Computed values

At the HSE06+BSE level, AlBN2 [Cm] (at 3 GPa) shows a lowest direct exciton binding energy of 0.399 eV, an energy of the first bright exciton of 4.439 eV and an index of refraction at 589 nm (excitons included) of 2.324.
According to r²SCAN+SOC, Ga4AlInN4SbP [Cm] has a cell volume per atom of 15.2 Å³/atom.
According to PBEsol+DMFT, B19 MoPt (uniaxially strained by -1% along [001]) has a largest paramagnetic-state d-shell local moment at long times of 0.103 Bohr magnetons, a largest unscreened (instantaneous) d-shell local moment of 1.756 Bohr magnetons and a m*/m_band of 1.082.
According to GGA-PBEsol, LiCa2AgBr6 [R3] has a minimum optical phonon frequency ω_min at the Γ point (imaginary modes negative) of 44.68 cm^-1.
According to GGA-PBEsol, SrRh2As2 [I4/mmm] has a ΔEf of -0.80 eV atom⁻¹.
At the HSE06 hybrid DFT level, cubic BaOsO3 shows a cell volume per atom of 12.7 Å³/atom.
At the MACE-MPA-0 (machine-learned potential) level, Cs2RbBr3 [P-3m1] shows a minimum optical phonon frequency ω_min at the Γ point (imaginary modes negative) of 35.44 cm^-1.
At the r2SCAN meta-GGA level, HfO2 [P42/nmc] (-2.4% biaxial strain in the (001) plane) shows a (001) out-of-plane strain of 1.201 %.
According to rVV10, SbNTe [P21/c] (+1% isotropic strain within the (001) plane) (remark: doubtful: the cells may differ in a second way, such as a distortion that only some of them made, so their differences needn't come from the stated change) has a total energy per atom referenced to zero strain of -1.015 meV per atom.
According to HSE06 hybrid DFT, Cu2HgSnSe2Te2 [Fmm2] (uniaxially strained by +0.5% along [010]) (remark: doubtful) has a calculated Eg^dir of 0.245 eV.
According to GGA-PBEsol, BaAl2ZrO6 [P-3m1] has a direction-averaged hole mass mh (harmonic mean) of 1.357 m0.
At the r²SCAN+D3(BJ)-ATM level, FrCs3At4 [Im-3m] shows an average ε∞ of 3.484, a n_avg (long-wavelength limit, mean over directions) of 1.867 and a Δn (ne − no) of 0.000.
According to HSE12s, MoCo [P4/mmm] (in the unit cell of MoIr) has a minimum optical phonon frequency ω_min at the Γ point (imaginary modes negative) of 218.6 cm^-1.
According to DFT-LDA, BeZnTeS [Pm] (remark: doubtful) has a direction-averaged hole mass mh (harmonic mean) of 0.481 m0.
At the GGA-PBEsol level, Mg2Zn2SSe3 [P3m1] (uniaxially strained by -2% along [11-20]) shows a total energy per atom referenced to zero strain of 1.750 meV per atom and a uniaxial tensile stress (negative in compression) of -1.215 GPa.
At the PBEsol+SOC level, NiRhF6 [R-3] shows a magnetic moment of 0.35 Bohr magnetons per atom.